Computed values

With PET-OMat-S (machine-learned potential), we obtain for delta-Al3Ni2 in P-3m1, No. 164 an average volume per atom of 14 Å³ per atom.

Calculations on a (110)-oriented surface of ordered chalcopyrite zinc tin phosphide (4.0 Å film) with vdW-DF-cx yield an EA of 4.2 eV. Experimentally, ZnSnP2 (chalcopyrite, I-42d) has an electron affinity of 4.25 eV.

With r2SCAN, we obtain for the point defect Ti_Ta (site 2 of 2) in ZrTa4C5 (zirconium tantalum carbide) in C2/m, No. 12 (1 in 12) a unit-cell parameter a of 10.56 Å, a lattice parameter b of 3.178 Å, a c lattice constant of 7.801 Å, an average nearest-neighbor distance at the 6-coordinate dopant site of 2.232 Å and an atomic volume change ΔΩ/Ω0 of -0.438 %.

With r2SCAN+D3(BJ), we obtain for Zn substituting for In in InBSb2 in P-4m2 (25% Zn) a mean density of states in a window of roughly ±0.4 eV centred on EF of 0.190 states/eV per atom.

Calculations on BiSbS3 in R3m with GLLB-SC yield a calculated minimum direct energy gap of 0.981 eV.

Calculations on the (100) surface of BaH2 in Pnma (9.9 Å film) with SCAN (remark: doubtful: it includes the strain energy of another functional's geometry) yield a surface energy of 0.4 J/m².

With PBEsol, we obtain for a (0001)-oriented surface of intermetallic BaPb3 in R-3m, No. 166 (22.9 Å film) a surface energy of 0.5 J/m².

With PBEsol, we obtain for InAl2B3N6 in Cm, No. 8 an electron effective mass m* of 0.48 m0.

Calculations on F substituting for O (next to 2 Co and 4 Li) in LiCoO2 in P4/mmm (12.5% F) with optB88-vdW yield a mean density of states in a window of roughly ±0.4 eV centred on EF of 0.740 states/eV per atom, a spin polarization P close to the Fermi level of -57.53 %, a total spin magnetic moment of the cell of 9.081 Bohr magnetons and a highest spin moment of any atom of 1.962 Bohr magnetons.

Calculations on the point defect V_N[0] in WMoN2 (tungsten molybdenum nitride) in P6_3/mmc, No. 194 (32-atom cell, from the pure elements) with PET-OMat-S (machine-learned potential) yield a formation energy of 1.0 eV.

Calculations on a (11-20)-oriented surface of CuAlTe2 (copper aluminum ditelluride) in R-3m, No. 166 (6.0 Å film) with PBEsol (remark: doubtful: it includes the strain energy of another functional's geometry) yield a surface energy of 0.6 J/m².

With PBE, we obtain for a (001)-oriented surface of TiGeSi in C2/c, No. 15 (10.9 Å film) an average nearest-neighbor distance ⟨dNN⟩ of 2.568 Å, an extent of the slab's atomic coordinates along the surface normal of 9.156 Å and a shortest interatomic distance of 2.478 Å.

With RPBE, we obtain for the (100) surface of BaSrF4 in P4/nmm (8.4 Å film) (remark: doubtful: it includes the strain energy of another functional's geometry) a surface energy of 0.3 J/m².

Calculations on a (11-20)-oriented surface of PbSnTe2 (lead tin telluride) in R-3m, No. 166 (9.0 Å film) with HSE06 yield a calculated E_gap of 1.1 eV.

With PBE+D3(BJ), we obtain for Mg2ClBr3 in P2/m, No. 10 a bulk modulus B0 of 20 GPa.

With HSE06, we obtain for a (110)-oriented surface of zincblende indium nitride (7.1 Å film) a calculated E_gap of 1.3 eV. Experimentally, bulk InN (zincblende, F-43m) has a band gap of 0.61 eV (direct).